DFT results

Bi4AgLa2 in P-4m2, no. 115 by r2SCAN+rVV10 => Ag–Bi nearest-neighbor distance 2.82 Å, distance between nearest bismuth atoms 3.28 Å, La–Ag nearest-neighbor distance 3.31 Å
PdRuV6 in Pm-3, no. 200 by r2SCAN => distance between nearest vanadium atoms 2.35 Å, V–Ru nearest-neighbor distance 2.65 Å, V–Pd nearest-neighbor distance 2.67 Å
V3Si2O9H4 in P31m, no. 157 by r2SCAN+U+rVV10 => H–O nearest-neighbor distance 0.96 Å, Si–O nearest-neighbor distance 1.60 Å, V–O nearest-neighbor distance 2.09 Å
AuAg3 in Pmmn, no. 59 by r2SCAN => Ag–Au nearest-neighbor distance 2.88 Å, distance between nearest silver atoms 2.89 Å
NpAg2Y2S6 in C2/m, no. 12 by r2SCAN => Ag–S nearest-neighbor distance 2.51 Å, Np–S nearest-neighbor distance 2.69 Å, Y–S nearest-neighbor distance 2.74 Å
NpCrCsS4 in P-1, no. 2 by r2SCAN+rVV10 => Cr–S nearest-neighbor distance 2.17 Å, Np–S nearest-neighbor distance 2.79 Å, Cs–S nearest-neighbor distance 3.41 Å
OsCs3H7 in Fmm2, no. 42 by r2SCAN => Os–H nearest-neighbor distance 1.66 Å, Cs–H nearest-neighbor distance 2.88 Å
calcite LuBO3 in R-3c by r2SCAN => B–O nearest-neighbor distance 1.38 Å, Lu–O nearest-neighbor distance 2.23 Å